DFT results

Compound  Symmetry  System  Method  Remark  Result  experimental value
Ba₃Al₂C₁₂  P6̄m2  -  r2SCAN+rVV10  -  volumetric mass density 3.97 g/cm³; decomposition energy (negative if stable) 5 meV atom⁻¹; E_coh per atom 6.46 eV/atom; DOS at EF 0.27 per eV per atom  -
Bi₂Si₂O₇  C2/m  -  r²SCAN  -  atomic volume 13.9 Å³/atom  -
ZnTiTa₂O₈  P2  -  r2SCANh  -  atomic volume 10.9 Å³/atom  -
HPO3  Pbcm  -  r2SCAN+D4  -  atomic volume 10.2 Å³/atom  -
Cs₂LiVO₄  Cmc2₁  -  HSE06  -  calculated smallest direct band-gap energy Eg,dir 5.70 eV  -
Na₆CuPd₂O₆  C2/m  -  r²SCAN  the magnetic order is undecided  maximum local magnetic moment 0.63 μB; spontaneous magnetization 0.00 T; energy gain of the FM state over the most stable alternative spin configuration 0.0 meV per magnetic atom  -
RuRhSi  Pnma  -  r²SCAN  -  volumetric mass density 9.85 g/cm³; decomposition energy (negative if stable) 74 meV atom⁻¹; E_coh per atom 6.02 eV/atom; DOS at EF 0.56 per eV per atom  -
Gd2NH2  P-3m1  -  r²SCAN  -  volumetric mass density 8.24 g/cm³; decomposition energy (negative if stable) -2 meV atom⁻¹; E_coh per atom 4.66 eV/atom; DOS at EF 0.18 per eV per atom  -
EuBrF  Pnma  -  r²SCAN  -  E_f -3.23 eV/atom  -
CoPa₂O₆  P3̄m1  -  r2SCAN+U  -  E_f -3.30 eV/atom  -
Cu₂SiTe₃  Cc  -  PBE  -  net magnetic moment μ 0.00 μB per atom  -
antiperovskite Mn3SnN  Pm-3m  -  r²SCAN  -  magnetisation μ₀M with spins free to rotate 0.00 T; ΔE = E(FM) − E(lowest order, noncollinear included) 210 meV per magnetic atom  -
RbOH·2H₂O  P4mm  -  r2SCAN+rVV10  -  volumetric mass density 2.69 g/cm³; decomposition energy (negative if stable) -16 meV atom⁻¹; E_coh per atom 3.60 eV/atom  -
Rb2CuCl3  Pnma  -  HSEsol  -  calculated smallest direct band-gap energy Eg,dir 3.82 eV; volumetric mass density 3.39 g/cm³; decomposition energy (negative if stable) -13 meV atom⁻¹  -
Cs₂AgInCl₆ double perovskite  -  -  r²SCAN  -  E_f -1.69 eV/atom  -
ThOsPN  P4/nmm  no spin  r²SCAN  -  atomic volume 17.3 Å³/atom  -
ScPtIn  P6̄2m  no spin  r²SCAN  -  elastic shear modulus 36 GPa; Young's modulus 99 GPa  -
BaZrSe₃  Cmc2₁  -  HSE06  -  calculated energy band gap 0.12 eV  -
SnBiAsTe  R3m  -  r2SCAN+rVV10  -  atomic volume 29.6 Å³/atom  -
wurtzite BeO  P63mc  -  PBEsol, Reuss's bound at 300 K  -  PBEsol Reuss bulk modulus KR at room temperature 207 GPa  bulk modulus = 220 GPa
AlCrTaO₆  P4₂nm  -  r2SCAN+U  -  volumetric mass density 6.56 g/cm³  -
Ti2VBN2  Cmcm  no spin  PBE  -  volumetric mass density 5.43 g/cm³; E_coh per atom 6.89 eV/atom; DOS at EF 0.37 per eV per atom  -
FrRbHfF₆  P3m1  -  r²SCAN  -  atomic volume 19.1 Å³/atom  -
orthorhombic perovskite NaCoF₃  -  -  r2SCAN+U  -  calculated smallest direct band-gap energy Eg,dir 3.82 eV  -